First-principles data

According to PBE+D4, neutral antisite aluminum on the indium sublattice (site 3 of 3) in In3Ga2AlP6 [P3m1, #156] (36-atom cell, chemical potentials of the pure elements) (remark: doubtful: it includes the strain energy of another functional's geometry) has a defect formation energy of -0.80 eV.
According to r2SCAN+D3(BJ), Nb substituting for Mo (site 2 of 2) in WMo3S8 [Cm] (1 in 6) has a theoretical widest gap in the density of states around EF of 0.482 eV and a theoretical HOMO-LUMO gap of 0.000 eV.
According to PBEsol, ScInN2 [Pmm2] has a unit cell dimension a of 3.238 Å, a unit cell dimension b of 4.586 Å, a c lattice constant of 9.624 Å, a theoretical density of 6.547 g cm⁻³, a mean NN distance of 2.251 Å and an average distance from In to its 6 nearest neighbors of 2.306 Å.
At the PBE level, the (10-11) surface plane of In [R-3m, #166] (11.5 Å thick layer) shows a surface energy σ of 0.31 J/m^2. Experiment gives In (I4/mmm) a mean surface energy of 0.63 J/m² (generally measured just below the melting point).